Calculated properties

compound  system  theory  remark  result
tetragonal rutile tin dioxide  (Hf$_\text{Sn}$–V$_\text{Sn}$) defect complex, ground-state configuration along the migration path  r²SCAN  depends on the cell's size; not checked against measurements  lowest principal elastic dipole moment at charge -4 and E$_F$ = E$_v$ (positive sign: defect expands the lattice) 13.6 eV; intermediate principal double-force moment of the defect (elastic dipole, positive = expansive), charge -4, Fermi level at the top of the valence band 18.0 eV; elastic dipole tensor, max. principal value (q = -4, E$_F$ at VBM, > 0 for expansion) 18.4 eV
isolated Cu adatom on Al(111) under 3% biaxial tensile strain  -  transition-state theory on PBEsol with r2SCAN+rVV10's prefactor  not checked against measurements; the prefactor is assumed, and may be tenfold off  adatom-surface atom exchange rate per path at 25 °C 8.5e+09 s⁻¹; adatom-surface atom exchange rate per path at 100 °C 2.7e+10 s⁻¹; adatom-surface atom exchange rate per path at 250 °C 1e+11 s⁻¹
(V_O + H) near the interface of amorphous SiO$_2$ with overlying monoclinic HfO$_2$(001)  within monoclinic HfO$_2$, 5.9 Å away from interface no. 1  r²SCAN  one site in one model; includes a wider rearrangement of the stack; its depth differs with its charge; not checked against measurements  binding energy (positive if bound) relative to interstitial H 4.7 Å into the monoclinic HfO2 (Fermi level at the CBM of monoclinic HfO2) 0.67 eV
reconstructed NH$_2$- and NH-terminated amorphous Si$_3$N$_4$ surface with 3.4 HF/nm² added  recoil ejection of Si from the surface, kick along the outward normal to the Si atom and not to its ligands, which has 3 Si-N and 1 Si-F bonds to the surface or its ligands and lies 2.02 Å below the highest atom, 1.16 nm² cell at 0 K, one trajectory after a recoil of 19.0 eV, the departing fragment being the kicked atoms with any ligands that hung on them, less any that have broken away  r2SCAN molecular dynamics  a learned potential made the glass  peak retarding force on the leaving fragment 6.12 eV/Å; rise of the departing fragment at the greatest force 0.34 angstrom
In-Ga-Zn oxide (amorphous, 5:1:6 metal atomic ratio)  O atom (bonded to 1 In, 1 Ga and 2 Zn at 1.92 to 2.15 Å), non-defective cell, melt-quench realization 6  r2SCAN with semicore states  such values missed their lab check; a learned potential made the glass  NQCC C_Q for ¹⁷O -2.15 MHz
Ta at the Ru(0001)/N-terminated WC-type TaN(0001) coincidence interface  solute on an Ru site 1.0 Å from the interface, one per 1.01 nm², 16:13 cell match, 13.9° rotation, TaN strain 2.2% and 2.2%  r²SCAN  not checked against measurements; an idealized interface, with no sites tried inside the TaN  E$_{seg}$ relative to a substitutional site in bulk Ru (negative if bound) -0.60 eV
cyclo[CCCH$_2$CH$_2$CCHCH$_2$CH]* → cyclo[CCCH$_2$CH$_2$CCCH$_2$CH]* + H* on Ir(100)  -  optB88-vdW//rev-vdW-DF2  not checked against measurements  reaction energy relative to isolated adsorbed species, without coadsorbate interactions -0.48 eV
the gas-phase dissociative electron attachment e⁻ + Hf(SiH3)(NMe2)3 → Hf(NMe2)3 + SiH3⁻  -  r2SCAN-D4//ωB97X-D3(BJ)  not checked against measurements  thermodynamic threshold energy at 0 K 1.67 eV
5-atom Mn cluster on TiN(111) capped by 1 ML F occupying the N sites of the following layer  most favorable lying-down configuration  r2SCAN+rVV10  an idealized termination  shortest Mn-Mn distance in the cluster 2.64 angstrom; min. distance to a surface fluorine atom 2.24 angstrom; cluster charge by Bader (QTAIM) partitioning 1.21 e; sum of the Hirshfeld spin moments of the cluster atoms 4.0 μB; energy to detach the cluster from the support with its shape held frozen (positive if bound) 1.76 eV
five-coordinate site of GaF$_3$(01$\bar{1}$2)  ligand transfer F* + HBr → Br* + HF, which hands Br to a top Ga atom (originally bonded to 5 F), 2.01 nm² supercell  HSE06-D3(BJ)//r2SCAN+rVV10  r2SCAN+rVV10 missed its lab check on barriers; a higher saddle may lie on the way; a lower path may exist; the saddle covers only a later part of the step  activation barrier from the start of the path 0.77 eV; energy of the transition state relative to the isolated reactants -0.31 eV; overall barrier height with desorption, max(E$_j$ − E$_i$) for state j after state i 1.21 eV
reaction SiH3N(CH3)2* → N(CH3)2* + SiH3* on Ru/Si-terminated CsCl-type RuSi(110) precovered with 12.3 F per nm²  supercell area of 0.97 nm²  harmonic transition-state theory on optB88-vdW//rev-vdW-DF2  the same calculation in rev-vdW-DF2 missed its lab check on clean surfaces' barriers; the layer has a lower arrangement that the search missed; the surface itself rearranges; counts from the reactant's rearranged layer; the top may be too high, as its layer is in a higher form than the reactant's; may include a further rebuilding of the surface; only an estimate, as no saddle converged; may be too fast, as any rise to the separated fragments isn't counted  log10 of the reactive sticking coefficient at 300 °C, neglecting site blocking by the layer -49.2
third transition state in the aqueous oxidation of the Ge-Si bond of Ge(OH)F2-SiH3 (a cluster model of SiGe) by peracetic acid  3 further explicit waters, etchant at 1 mol/L, multistep oxidation; at this point: 2 Ge-O bonds form, O-O breaks and H transfer  B3LYP-D4/C-PCM  -  Ge–Si(leaving group) distance 3.185 angstrom; imag. freq. (abs. value) 417 cm-1
antipolar orthorhombic (Pbca) Hf0.5Zr0.5O2 with Ga on 6.25% of the cation sites and P on 6.25% of the cation sites  stress-free, one quasi-random Hf14Zr14Ga2P2O64 cell  r²SCAN  not checked against measurements  shortest lattice parameter of the pseudocubic cell 5.043 angstrom; intermediate pseudo-cubic cell parameter 5.093 angstrom; maximum pseudocubic lattice parameter 5.191 angstrom
HfO2  recoiling O atom, monoclinic baddeleyite structure, axes a < b < c, β = 99°, bonded to 3 Hf, 192-atom cell at 0 K, kicked about 3° off [100], 34° from pointing at a bonded neighbour, on a line that passes 1.1 Å from the O atom 2.8 Å ahead, one trajectory after a recoil of 27.1 eV  r2SCAN molecular dynamics  -  t(E$_{pot}$,max) 32.1 fs; recoil atom displacement at peak potential energy 3.61 angstrom; minimum Hf–Hf pair separation r$_{min}$ attained in the simulation box 2.94 angstrom; shortest Hf-O interatomic distance in the supercell during the trajectory 1.43 angstrom; minimum O–O pair separation r$_{min}$ attained in the simulation box 1.41 angstrom
N replacing O near the interface of an amorphous HfO$_2$ layer on amorphous InGaZn$_4$O$_7$  site in the amorphous HfO$_2$ film, 0.7 Å off interface 2, CN = 3 (Hf)  TASK  one site in one model; includes a wider rearrangement of the stack; not converged with the cell's size; the same calculation in HSE06 missed its lab check  effective U for charge state +1 0.62 eV
clean Si(111) 2×2, adatom/rest-atom reconstructed  O atom (in ClMoO2; bonded to Mo, and to Si of the surface; one of 2 alike) of reacted MoO2Cl2 (split into ClMoO2 (on Si) and Cl (on Si)), surface concentration Γ = 0.65 nm⁻²  r2SCAN ΔSCF on r2SCAN+rVV10 geometries  not checked against measurements; the real surface's full reconstruction is left out; other products may be lower; less sure, as electrons probably drifted into a level that the hole pulls down  O 1s binding energy shift relative to O bonded to Mo in gas-phase MoO$_2$Cl$_2$ -2.77 eV; electronic relaxation part of the oxygen 1s XPS shift, referenced to O attached to Mo in MoO$_2$Cl$_2$ vapour -1.91 eV